| Compound | Space group | Case | Functional | Remark | Result |
|---|---|---|---|---|---|
| monoclinic ZrTi2PdSi4 | Pm | Co at the Pd position, 1 in every 4 substituted | PBE | - | N(E) within ~0.4 eV of EF 0.613 states/eV per atom |
| orthorhombic SnGe2N4 | Imma | O at the N position (next to 3 Ge and 1 Sn), 1 in every 16 substituted | PBE+D3 | doubtful | ΔE_sub -2.00 eV |
| W3Ag2 | Fmmm | - | EAM (force field) | without LO-TO splitting | highest-frequency Γ mode without LO–TO splitting 223 1/cm |
| WMoSe3Te | - | isolated sheet | PBE | doubtful | IP 5.28 eV |
| orthorhombic SnSiO4 | Cmmm | Sb at the Sn position, 1 in every 4 substituted | PBE+D3(BJ) | doubtful: it includes the strain energy of another functional's geometry | ΔE_sub 2.21 eV |
| orthorhombic LaNiSi2 | Cmcm | (001) slab, t_film = 4.1 Å | PBEsol | - | surface energy 1.55 J m⁻² |
| 1T-titanium(IV) sulfide | - | neutral Ti interstitial, 27-atom simulation cell, +1.5% equibiaxial strain parallel to (0001) | PBE+D3(BJ) | - | maximum host-atom displacement 0.114 Å |
| hexagonal AlInO3 | P6_3/mmc | (10-10) slab, t_film = 11.3 Å | r²SCAN | - | surface energy 1.17 J m⁻² |
| orthorhombic WTa2 | Fmmm | (010) slab, t_film = 4.6 Å | PBEsol | - | calculated band gap Eg 0.00 eV |
| CdZnO2 | P3m1 | - | PBE | - | Hill shear modulus 26.22 GPa; aggregate Young's modulus Y (VRH) 72.54 GPa; C11 133.7 GPa; C12 80.49 GPa; C13 83.17 GPa; C33 180.1 GPa |
| B1 rubidium chloride | - | neutral Rb interstitial, 32 atoms per supercell | PBEsol | doubtful: the moment doesn't fit the electron count, so bands are partly filled on this k-mesh | total magnetization of the cell 0.750 μB; largest on-site spin moment 0.009 μB |
| monoclinic Li3Al2GaO6 | C2/m | - | r2SCAN+D3(BJ)-ATM | - | bulk elastic modulus 155 GPa |
| trigonal In3PAs2 | P3m1 | (11-20) slab, t_film = 8.5 Å | PBE+D3(BJ) | - | E_vac − E_CBM 3.81 eV |
| orthorhombic TiNbGe2Si2 | F222 | (110) slab, t_film = 8.5 Å | PBEsol | - | vacuum work function 4.19 eV |
| delafossite CuInO2 | R-3m | Hg substituting for In, 1 in 7 | PBE | - | total magnetization of the cell 0.999 μB; largest on-site spin moment 0.114 μB |
| orthorhombic VTaO4 | Cmmm | (010) slab, t_film = 10.1 Å | PBE | - | N(E) within ~0.2 eV of EF 0.543 states/eV per atom; spin polarisation near the Fermi level 95.50 %; largest on-site spin moment 1.731 μB |